Task: estimate the PBEsol at r2SCAN's lattice result for a pair made of a carbon substitutional and the chlorine interstitial in silicon (charge -1, Cs but nearly C3v symmetry, local vibrational mode: the 2nd highest of 3).
Answer: vibrational wavenumber in the harmonic approximation using a cell with 64 sites and a single k point 690 cm^-1

Task: estimate the RPBE at r2SCAN's lattice result for a pair made of a hafnium atom occupying a silicon lattice site and the hydrogen interstitial in alpha-quartz silicon dioxide (charge -1, C1 symmetry, local vibrational mode: the highest of 4, mainly a stretch of Hf-H).
Answer: vibrational wavenumber in the harmonic approximation using a cell with 72 sites and a single k point 1631 cm^-1